crystal & system & theory & remark & result \\
\hline
RuCp2 adsorbed on bare monoclinic HfO2(-111) & coverage 0.76 per nm², intact & r²SCAN+rVV10 & - & shortest bond from adsorbate C to surface Hf 3.06 Å; largest change in Ru-C bond length on adsorption -0.011 Å; largest change in C-C bond length on adsorption 0.010 Å \\
SrTiO$_3$ perovskite (2 Ga_Ti + 1 O vacancy per 8 f.u.) & lowest arrangement found, stress-free, space group Pmm2, pseudocubic axes a ≤ b ≤ c & DFT-LDA & the same calculation in r2SCAN+rVV10 missed its lab check; the cell is polar, so this may be a frozen ferroelectric's response; omits the quantum motion that keeps real SrTiO3 non-polar & soft-mode frequency along a 136 cm-1; soft-mode frequency along b 129 cm-1; soft-mode frequency along c 83 cm-1; soft-mode share of the ionic permittivity along a 0.42; soft-mode share of the ionic permittivity along b 0.27; soft-mode share of the ionic permittivity along c 0.66 \\